When KInCl2 (space group Cmcm, orthorhombic) is calculated with r²SCAN+rVV10, the mean electron mass is 0.40 m_e.
When Li2ThF6 (space group Fm-3m) is calculated with HSE06, the energy of formation is -3.54 eV/atom.
When LuCoAl5 (space group P4/mmm, tetragonal) is calculated with r²SCAN, the net moment is 0.00 μB/atom.
When TlMoO2F3 (space group P21, monoclinic) is calculated with HSE06, the computed band gap is 3.92 eV.
We ran r²SCAN on TlSeH (space group Pbcm) and found that its density is 6.34 g/cm³ and its cohesive energy is 2.56 eV/atom.
When SrGa2Al2 (space group I4/mmm, tetragonal) is calculated with r²SCAN+rVV10, for the best-conducting or the mean polarisation, the energy of the lowest plasmon for the best-conducting or the mean polarisation is 13.39 eV.
We ran r²SCAN+D4 on ScO(OH)·H2O (space group P21, monoclinic) and found that its energy of formation is -2.07 eV/atom. Experimentally, Sc(OH)3 (Im-3) has a formation enthalpy of -1363.6 kJ/mol, or -2.019 eV/atom (298 K).
We ran r²SCAN on rhombohedral GeTe and found that its electronic permittivity is 37.40. As measured, it has an electronic permittivity of 36 (295 K).
When ThIrP (space group P-6m2, hexagonal) (wavelength: 633, thickness: 10) is calculated with PBEsol, for the best-conducting or the mean polarisation (remark: above a zero of ε1 at 0.64 eV that is too damped to count), the energy of the lowest plasmon for the best-conducting or the mean polarisation is 15.43 eV.
When Os2Rh (space group Cmcm, orthorhombic) (wavelength: 633, thickness: 10) is calculated with r²SCAN, from the optical spectrum, the plasma energy of the free electrons is 5.18 eV.
We ran r²SCAN on Na3As (space group P63/mmc, hexagonal) and found that its net moment is 0.00 μB/atom.
When In2Ga4O9 (space group P63/mcm, hexagonal) is calculated with r²SCAN, the hole mass in the heaviest direction is 8.73 mₑ, the holes' distance to the next band at their edge is 0.26 eV, the electrons' least distance to the next band, among the states near their edge is 1.85 eV, the holes' least distance to the next band, among the states near their edge is 0.06 eV, the distance from the electrons' edge to the other spin's is 0.00 eV and the distance from the holes' edge to the other spin's is 0.00 eV.